With RPBE//rev-vdW-DF2, we obtain for the reaction Ti(CH3NCH2)(N(CH3)2)3* → Ti(N(CH3)2)3* + CH3NCH2* on Si/Ti-terminated Ti5Si3(0001) (remark: the program warned about an electronic state; no saddle, as the path falls straight to the products) a top of the proposed energy profile, referenced to the adsorbed reactant of 0.29 eV.